First-principles data

RPBE on r2SCAN geometries predicts that Rh at an Ni site in a-Ni60Nb40 (sample mean, one value per site) (remark: the same calculation in r2SCAN missed its lab check; a learned potential made the glass; only 2 sites gave a value; sites were chosen for an easy hop of the host's atom) has a Q − Q_self for the vacancy hop, with Ni as the self-diffusing atom (barrier difference less binding) of -0.13 eV.